hexagonal Ti2AlC (0001)/hexagonal AlN (0001)A by r2SCAN+rVV10 -> minimum interfacial distance 1.96 Å, interface dipole (ID) -0.681 eV
hexagonal Nb3Te4 (10-10)/tetragonal WO3 (001) by r2SCAN+rVV10 -> minimum interfacial distance 1.94 Å, interface dipole (ID) -2.53 eV
orthorhombic CaAg (001)/cubic BAs (110) by r2SCAN+rVV10 -> minimum interfacial distance 2.33 Å, interface dipole (ID) -1.86 eV
W (100) (Pm-3n)/monoclinic InTaO4 (010) by r2SCAN+rVV10 -> minimum interfacial distance 2.06 Å, interface dipole (ID) 0.204 eV
Fd-3m TiW(100) [bcc (100)] on I4/mmm Ba2SnO4(001) by r2SCAN+rVV10 -> minimum interfacial distance 1.89 Å, interface dipole (ID) 3.17 eV
hexagonal Co (0001)/cubic V (111) by r2SCAN+rVV10 -> minimum interfacial distance 2.35 Å, junction contact potential 1.27 eV
I4/mmm MoSi2(001) on F-43m ZnS(110) by r2SCAN+rVV10 -> minimum interfacial distance 2.28 Å, interface dipole (ID) -0.145 eV
orthorhombic Co2Si (101)/orthorhombic AgCuS (110) by r2SCAN+rVV10 -> minimum interfacial distance 2.21 Å, interface dipole (ID) -0.0808 eV
cubic Cu (100)/orthorhombic AlGaN2 (010) [wurtzite (10-10)] by r2SCAN+rVV10 -> minimum interfacial distance 1.97 Å, interface dipole (ID) -0.0284 eV
Fm-3m AgBr(100) on Imma SiB3(010) by r2SCAN+rVV10 -> minimum interfacial distance 2.15 Å
tetragonal Nb5Se4 (100)/cubic AlAs (110) by r2SCAN+rVV10 -> minimum interfacial distance 2.46 Å, interface dipole (ID) -0.622 eV
Fm-3m TiN(100) on R-3m Cs2O(0001) by r2SCAN+rVV10 -> minimum interfacial distance 3.46 Å, interface dipole (ID) 1.17 eV
cubic TaN (100)/orthorhombic Si2N2O (010) by r2SCAN+rVV10 -> minimum interfacial distance 1.75 Å, interface dipole (ID) -2.43 eV
Pmmn Cu3Sn(100) on P63mc AlN(11-20) by r2SCAN+rVV10 -> minimum interfacial distance 2.04 Å, interface dipole (ID) 0.379 eV
cubic YSb (100)/tetragonal CuInTe2 (001) by r2SCAN+rVV10 -> minimum interfacial distance 2.79 Å, interface dipole (ID) -1.33 eV
cubic ThN (111)/orthorhombic Cu2HgSiS4 (010) by r2SCAN+rVV10 -> minimum interfacial distance 2.81 Å, interface dipole (ID) -1.45 eV
orthorhombic Ni3B (010)/cubic BeTe (110) by r2SCAN+rVV10 -> minimum interfacial distance 2.09 Å, interface dipole (ID) 0.407 eV
cubic MgO (100)/cubic Cu3NbSe4 (100) by r2SCAN+rVV10 -> minimum interfacial distance 1.91 Å
tetragonal Nb5Si3 (101)/hexagonal AlN (11-20) by r2SCAN+rVV10 -> minimum interfacial distance 2.07 Å, interface dipole (ID) 0.0815 eV
cubic ScRh3 (100)/tetragonal Cu2ZnSnS4 (100) by r2SCAN+rVV10 -> minimum interfacial distance 2.27 Å, interface dipole (ID) 0.139 eV
rhombohedral PdCoO2 (0001)/hexagonal WSe2 (0001) by r2SCAN+rVV10 -> minimum interfacial distance 2.42 Å, interface dipole (ID) 0.206 eV
hexagonal Ti2AlC (0001)/hexagonal GaN (10-10) by r2SCAN+rVV10 -> minimum interfacial distance 2.02 Å, interface dipole (ID) 0.684 eV
orthorhombic TiGe2 (001)/hexagonal CdS (0001)A by r2SCAN+rVV10 -> minimum interfacial distance 2.34 Å
hexagonal TaB2 (10-11)/monoclinic Ga2O3 (100) by r2SCAN+rVV10 -> minimum interfacial distance 1.48 Å, interface dipole (ID) 0.0741 eV
tetragonal MoO2 (101)/cubic GaP (110) by r2SCAN+rVV10 -> minimum interfacial distance 1.67 Å, interface dipole (ID) -1.01 eV
tetragonal Ta3B2 (100)/orthorhombic Zn2SnO4 (001) [spinel (100)] by r2SCAN+rVV10 -> minimum interfacial distance 2.01 Å, interface dipole (ID) 0.422 eV
cubic Ni (100)/tetragonal ZrO2 (100), coincidence cell 3 by r2SCAN+rVV10 -> minimum interfacial distance 2.03 Å, interface dipole (ID) 1.62 eV
tetragonal CoGa3 (111)/trigonal TiS2 (0001) by r2SCAN+rVV10 -> minimum interfacial distance 2.18 Å, interface dipole (ID) -1.24 eV
Fm-3m Ir(100) on Pnma SrZrO3(101), fit 2 by r2SCAN+rVV10 -> minimum interfacial distance 2.06 Å, interface dipole (ID) 1.84 eV
tetragonal Zr2Si (211)/hexagonal WS2 (0001) by r2SCAN+rVV10 -> minimum interfacial distance 2.26 Å, interface dipole (ID) -0.451 eV
cubic TaN (100)/hexagonal BeO (10-10) by r2SCAN+rVV10 -> minimum interfacial distance 1.80 Å, interface dipole (ID) -0.292 eV
cubic YPd3 (100)/tetragonal SnO (001) by r2SCAN+rVV10 -> minimum interfacial distance 2.53 Å, interface dipole (ID) 0.695 eV